Task: estimate the DFT-r2SCAN result for LaIr2B2 (Fddd).
Answer: mean atomic volume 15.3 Å³/atom

Q: What does HSE06+D3 give for TaSe2H (R3m)?
A: The mean atomic volume is 16.9 Å³/atom.

Task: estimate the DFT (LDA) result for MgZrIrIn (F-43m) (+3% equibiaxial strain in (001)).
Answer: mean atomic volume 17.4 Å³/atom

Task: estimate the DFT-r2SCAN result for WCdInF6 (P312) (remark: doubtful: two programs disagree under PBEsol).
Answer: mean atomic volume 20.5 Å³/atom